SrScS2 in R-3m
functional: r²SCAN
formation energy: -2.2 eV per atom

NaLiSc2Te4 in P3m1
functional: r²SCAN+rVV10
formation energy: -1.4 eV per atom

Pb2Sc4Ta3N6 in R3m
functional: r²SCAN
formation energy: -1.4 eV per atom

GaNb3O6 in P6_3/mcm
functional: r²SCAN
formation energy: -2.4 eV per atom